Calculated properties

- a 3-layer stack of α-In2Se3-type Ga2Se3 (fourfold side down) in AbBcA BaAcB AbBcA stacking, sites lettered from the bottom, anions in capitals: r2SCAN+rVV10 (remark: rough, as the gap is nearly or fully closed) van der Waals gap between the facing atomic planes of layers 1 and 2 from the bottom 3.262 Å, van der Waals gap between the facing atomic planes of layers 2 and 3 from the bottom 3.257 Å
- 6-layer WSe2 film with stacking AbA BcB AbA CaC AbA BcB, lettered from the bottom, sites lettered from the bottom, anions in capitals: rev-vdW-DF2 (remark: not checked against measurements; sensitive to the choice of valence shells) van der Waals gap between the facing atomic planes of layers 1 and 2 from the bottom 3.183 Å, van der Waals gap between the facing atomic planes of layers 2 and 3 from the bottom 3.182 Å, van der Waals gap between the facing atomic planes of layers 3 and 4 from the bottom 3.185 Å, van der Waals gap between the facing atomic planes of layers 4 and 5 from the bottom 3.183 Å, van der Waals gap between the facing atomic planes of layers 5 and 6 from the bottom 3.183 Å